According to HISS, a Ga dangling bond (backed by three N) after Br addition, near the interface of Si<sub>3</sub>N<sub>4</sub> on the polar faces of GaN (depth 0.6 Å in the GaN, Ga-polar (0001) face against Si<sub>3</sub>N<sub>4</sub>, interface 1) (remark: one site in one model; the site was built around H, so may be tight; a lower structure may be missing; the passivant also bonds to other atoms; not checked against measurements) has a bromine binding energy (positive when bound, relative to the free atom) for a charge-conserving reaction at q = 0 of 2.22 eV and an E<sub>bind</sub>(Br) (isolated-atom reference, exothermic positive, E<sub>F</sub> at midgap of GaN) of 1.13 eV.